Computed values

* TiN(111), with a full layer of O in the places of the next N, and H on one O in three versus methylated amorphous SiO2 (a model of SiOCH), with 2.8 Si-CH3 and 1.4 OH per nm², initial uptake of bis(ethylcyclopentadienyl)ruthenium after the inhibitor acetic acid (100 Pa; a layer with a one-molecule gap in each cell wherever it stays, which leaves SiOCH with none), precursor at 10 Pa: transition-state theory on r²SCAN+rVV10 (no better than guessing on published processes) (remark: this method missed its lab check on sticking probabilities; first steps on ideal surfaces, not a film's selectivity; one patch of a glass that a learned potential made; the limits are for a further step that takes 1 s or no time; the slab may have a lower form; this approach missed its lab check on selectivity; uptake on SiOCH may be too high; uptake on oxidised TiN is rough) lower bound on log₁₀(r_TiN,ox/r_SiOCH) for oxidized TiN at 150 °C 2.2, upper end of the estimated range of log10 of the oxidized TiN to SiOCH uptake rate ratio at 150 °C 22.8